Simulation summary

## tetragonal RuCuAl₄ in No. 97, Al-site Si, site fraction 1/16
optB88-vdW results
density of states within about 0.4 eV of the Fermi energy: 0.473 states/eV per atom

## monoclinic HfZr₂TiSi₄ in No. 6, Zr-site Ta (site 1 of 2), Ta doping level: 25%
r2SCAN results
density of states within about 0.4 eV of the Fermi energy: 0.328 states/eV per atom

## rhombohedral Nb₃CP₂ in No. 155
PBE results
remark: doubtful
density of states within about 0.4 eV of the Fermi energy: 0.605 states/eV per atom

## trigonal Al₈N₅P₃ in No. 156
r2SCAN+rVV10 results
density of states within about 0.4 eV of the Fermi energy: 0.043 states/eV per atom

## Ag5CuGe2 in Pmm2, Zn substituting for Ge (site 1 of 2), 25% Zn
PBE+SOC results
density of states within about 0.4 eV of the Fermi energy: 0.299 states/eV per atom

## trigonal Si₄Ge₃Sn in No. 156, neutral vacant Ge site (next to 4 Ge), 32-atom supercell
GFN1-xTB (tight binding) results
density of states within about 0.4 eV of the Fermi energy: 0.304 states/eV per atom

## HfTiRuN3 in P3m1, neutral Ru vacancy, 24-atom cell
PBE results
remark: doubtful
density of states within about 0.4 eV of the Fermi energy: 0.319 states/eV per atom

## wilkmanite (Ni₃Se₄) in No. 12
r2SCAN results
density of states within about 0.4 eV of the Fermi energy: 0.603 states/eV per atom

## orthorhombic CSi₇ in No. 38
LDA results
density of states within about 0.4 eV of the Fermi energy: 0.106 states/eV per atom

## orthorhombic Nb₂WMoS₈ in No. 25, Nb-site In (site 2 of 2), site fraction 1/4
optB88-vdW results
remark: doubtful: the cells may differ in a second way, such as a distortion that only some of them made, so their differences needn't come from the stated change
density of states within about 0.4 eV of the Fermi energy: 0.296 states/eV per atom

## cubic VW₃ in No. 225
PBEsol results
density of states within about 0.4 eV of the Fermi energy: 0.443 states/eV per atom
direction-averaged Drude plasma frequency: 7.094 eV
direction-averaged resistivity scaling figure of merit (ρ0λ): 8.607 10⁻¹⁶ Ω m²
ΔH_mix from the Im-3m end members V and W: -88.07 meV/atom

## Mg3Al4 in C2/m
r2SCAN results
density of states within about 0.4 eV of the Fermi energy: 0.372 states/eV per atom

## orthorhombic P in No. 64, substitutional As, site fraction 1/24
PBE+D3(BJ) results
density of states within about 0.4 eV of the Fermi energy: 0.075 states/eV per atom

## tetragonal HfTiN₂ in No. 123, at a (001) biaxial strain of +2%
PBE results
density of states within about 0.4 eV of the Fermi energy: 0.413 states/eV per atom

## gray antimony (Sb), substitutional As, As doping level: 3.12%
LDA results
remark: doubtful: the k-mesh, or the interpolation on it, may be too coarse
density of states within about 0.4 eV of the Fermi energy: 0.221 states/eV per atom

## ZrNbN2 in P4/mmm
PBE results
density of states within about 0.4 eV of the Fermi energy: 0.437 states/eV per atom
ΔE_mix vs. Fm-3m ZrN and Fm-3m NbN: 2.829 meV/atom

## trigonal TiTaNbC₃ in No. 156, Ta-site vanadium, site fraction 1/4
PBE results
density of states within about 0.4 eV of the Fermi energy: 0.344 states/eV per atom

## orthorhombic WMoSi₄ in No. 74, Si-site Ge (next to 3 Mo, 5 Si and 2 W), site fraction 1/24
r2SCAN results
density of states within about 0.4 eV of the Fermi energy: 0.098 states/eV per atom

## orthorhombic Ti₂TaVSi₄ in No. 25, vanadium-site Pb, site fraction 1/4
PBE results
density of states within about 0.4 eV of the Fermi energy: 0.608 states/eV per atom

## trigonal Ti₃Ta₃Al₂C₄ in No. 156, Ti-site Hf (site 2 of 3), Hf doping level: 16.7%
rVV10 results
density of states within about 0.4 eV of the Fermi energy: 0.315 states/eV per atom

## orthorhombic Zr₃Ru₂WSi₃ in No. 38
LDA results
density of states within about 0.4 eV of the Fermi energy: 0.400 states/eV per atom

## fluorite-type CoSi₂
PBEsol results
density of states within about 0.4 eV of the Fermi energy: 0.368 states/eV per atom

## rhombohedral HfTi₄N₅ in No. 166, neutral antisite Ti on the Hf sublattice, 40-atom supercell
r2SCAN+rVV10 results
density of states within about 0.4 eV of the Fermi energy: 0.397 states/eV per atom

## rhombohedral MoAl₅ in No. 167, Mo-site W, W doping level: 25%
SCAN results
density of states within about 0.4 eV of the Fermi energy: 0.249 states/eV per atom